Computed values

Compound; Functional; Remark; 200 °C forward rate constant, log10(k/s⁻¹); 300 °C forward rate constant, log10(k/s⁻¹); 400 °C forward rate constant, log10(k/s⁻¹); log10 of the reverse rate constant in s⁻¹ at 300 °C, per site at unit coverages; log₁₀ of the surface reaction probability per collision from the gas phase at 300 °C
reaction Al(CH3)2(Cp)* → Al(CH3)(Cp)* + CH3* on Al/Co-terminated CoAl(110); harmonic transition-state theory on r2SCAN+rVV10//rev-vdW-DF2; "the same calculation in rev-vdW-DF2 missed its lab check on barriers; no saddle, as the path falls straight to the products; the slab's lower magnetic state isn't used"; 12.6; 12.8; 12.9; -0.6; 0.0